Calculated properties

aqueous [Ni(C3H4N2)(H2O)5]²⁺ (octahedral, triplet, ligand bound by 1 ring N, protonated at ring N; ligand, in any protonation state: imidazole) was studied in B3LYP-D4/C-PCM with no outer waters, where its bond length from Ni to the ligand's ring N equals 2.034 Å, its shortest bond length from Ni to water equals 2.105 Å and its longest bond length from Ni to water equals 2.111 Å.